Computed values

a Si dangling bond (backed by two Si and one O) with Al in place of the Si near the interface of SiO2 on Si0.75Ge0.25(001) strained to Si, 0.8 Å into the Si0.75Ge0.25 from interface 2; HSE06 (remark: one site in one model; shallow levels aren't counted); stable charge state q for E_F anywhere in the Si0.75Ge0.25 band gap 0.00 e